| Crystal | Symmetry | Case | Method | Remark | Volume [Å³ per atom] |
|---|---|---|---|---|---|
| C8H26Al2N4 | P-1 | external pressure of 4.5 GPa | r2SCAN+D3(BJ) | - | 6.6 |
| As4CdGa4Se | R3m | +2% [11-20] uniaxial strain | r2SCAN | - | 24.1 |
| Fe2Nb3V3 | Fmmm | Fmmm site ordering, fraction of unlike pairs = 75% | PBEsol | - | 13.8 |
| Ni3AgIn5 | I-4m2 | - | PBEsol | - | 18.8 |
| CrNiPd6 | P4/mmm | - | HSE06 | not the ground state; doubtful | 14.7 |
| Ir4Nb5Pd | P4/mmm | -1% [001] uniaxial strain | r2SCAN | - | 15.9 |
| LiCd2InSe4 | I-42m | -1.5% biaxial strain in the (001) plane | PBEsol | - | 26.8 |
| InS6Sc3 | Cmc2_1 | - | PET-MAD-S 1.6 (machine-learned potential) | - | 20.7 |